Within DFT-HSE06, rhombohedral RhZnF₆ in R3̄ (+1.6% equibiaxial strain in (0001)) is found to have a computed energy band gap of 2.17 eV.
Within DFT-HSE06, tetragonal WTaGeSi₃ in P4mm is found to have a computed energy band gap of 0.00 eV.
Within RS-DDH, Cu2ZnSiS4 in Pmn21 (+0.75% uniaxial strain along [001]) is found to have a computed energy band gap of 2.66 eV. Experiment gives unstrained Cu2ZnSiS4 (orthorhombic, wurtzite-derived, Pmn21) a band gap of 3.25 eV.
rhombohedral GaHf₂C in R3̄m was studied in optB86b-vdW, where its computed energy band gap equals 0.00 eV.
Within DFT-HSE06, Z-phase CrTaN in P4/nmm (+1% biaxial strain parallel to (100), zero out-of-plane strain) is found to have a computed energy band gap of 0.00 eV.
Within DFT-PBEsol, GeTiO4 in Cc (+1% biaxial strain in the (100) plane) is found to have a computed energy band gap of 4.26 eV.
monoclinic ZnMg₂PbSe₄ in Pm was studied in B1WC, where its computed energy band gap equals 1.66 eV.
orthorhombic OsTeSe in Pmn2₁ (at the lattice parameters of FeTeSe) was studied in evGW@r2SCAN, where its computed energy band gap equals 0.90 eV.
Within TASK, Li2BaSiS4 in I-42m (on the lattice of Li2RaSiS4) is found to have a computed energy band gap of 4.27 eV.
Within TPSS, trigonal Mo₅W in P3̄m1 is found to have a computed energy band gap of 0.00 eV.
CaMg2Sb2 in P-3m1 was studied in revPBE0, where its computed energy band gap equals 2.01 eV.
In4AuSb5 in I-4 (on the lattice of In4GaSb5) was studied in DFT-HSE06, where its computed energy band gap equals 0.00 eV.
Pt2LiB in P-3m1 was studied in DFT-HSE06, where its computed energy band gap equals 0.00 eV.
Within DFT-HSE06, hexagonal BaKAs in P6₃/mmc is found to have a computed energy band gap of 1.15 eV.
tetragonal SnMoW in I4/mmm (-0.5% equibiaxial strain in (001)) was studied in revTPSS, where its computed energy band gap equals 0.00 eV.
cubic AlAgAuY in F4̄3m (at the lattice parameters of YAuAgIn) was studied in DFT-HSE06, where its computed energy band gap equals 0.00 eV.